Computed values

We ran hybrid DFT (HSE06) on the (110) surface plane of barium tin telluride BaSn₂Te₃ in Pmc2₁ (thickness t = 12.3 Å) and found that its IP is 5.02 eV.
We ran DFT (r2SCAN) on the (110) surface plane of yttrium tantalum oxide YTaO₄ in I4₁md (thickness t = 4.9 Å) and found that its IP is 7.92 eV.
When the (11-20) surface plane of lithium barium phosphide LiBaP in P-6m2 (thickness t = 13.1 Å) is calculated with DFT (PBEsol), the IP is 2.72 eV.
When the (010) surface of Mn2GeO4 in Pbam (4.6 Å film) is calculated with r²SCAN+rVV10 (remark: not the ground state), the IP is 3.93 eV.
We ran HSEsol on a SiGe(010) slab in Fmmm (film thickness: 14.3 Å, termination: H) and found that its IP is 4.62 eV.
When the (001) surface plane of barium cobalt nitride Ba₂CoN₂ in I4/mmm (thickness t = 6.3 Å) is calculated with DFT (r2SCAN) (remark: doubtful), the IP is 1.55 eV.
When a sheet of Pt2STe3 in C2/m (2 layers) is calculated with r²SCAN-L, the IP is 4.62 eV.
We ran sX-LDA on the (001) surface plane of zirconium fluoride ZrF₄ in P2₁/c (thickness t = 3.8 Å) and found that its IP is 12.69 eV.
We ran DFT (PBEsol) on a BeCd₄SSe₄(11-20) slab in R3m (thickness t = 6.2 Å) and found that its IP is 5.76 eV.
In the lab, InP (F-43m) shows an ionisation energy of 5.65 eV ((100) face, cleaned and annealed surface, UV photoemission). When the (100) surface plane of indium phosphide InP in P4₂/mnm (thickness t = 17.9 Å) is calculated with DFT (r2SCAN), the IP is 5.51 eV.
We ran hybrid DFT (HSE06) on the (110) surface of Ba2ZnSn in Fm-3m (11.6 Å film) and found that its IP is 2.48 eV.
We ran HISS on the (100) surface of KMoPO5Cl in P4/nmm (6.4 Å film) and found that its IP is 7.15 eV.
We ran hybrid DFT (HSE06) on the (11-20) surface plane of ruthenium cobalt lead oxide RuCoPbO₆ in P312 (thickness t = 5.0 Å) and found that its IP is 7.13 eV.
We ran HSE06+D3(BJ) on an isolated sheet of TeAsCl in P3m1 (1L) (remark: doubtful) and found that its IP is 5.74 eV.
We ran rVV10 on a sheet of MgSn3O4 in C2/m (2 layers) and found that its IP is 4.80 eV.
When an Al₂BP₂As(11-20) slab in P3m1 (thickness t = 9.2 Å) is calculated with PBEsol+D3(BJ), the IP is 5.04 eV.